First-principles data

Compound; Case; Theory; Remark; Oxygen-17 quadrupolar coupling C_Q [MHz]; EFG asymmetry parameter η
low-density amorphous structure of InGaZnO4 at 5.53 grams per cubic centimetre; "O atom (bonded to 2 Ga and 1 Zn; 2.66 Å from the defect) at an O vacancy (charge 0; the missing O was bonded to 2 Ga and 2 Zn; nearest metals Ga at 1.2 Å, Zn at 1.8 Å, Zn at 1.9 Å, Ga at 2.6 Å and Ga at 2.9 Å)"; r2SCAN; "such values missed their lab check; a learned potential made the glass"; 5.05; 0.41